With ωB97X-D3(BJ), we obtain for the product complex of the gas-phase ligand exchange Rh(acac)(cod) + AlCl3 → Rh(cod)Cl + Al(acac)Cl2 (singlet; acac: acetylacetonate, cod: 1,5-cyclooctadiene) an Al-O bond distance (bond that forms during the reaction) of 1.82 angstrom and an Al-O MBO (bond formed on reaction) of 1.49.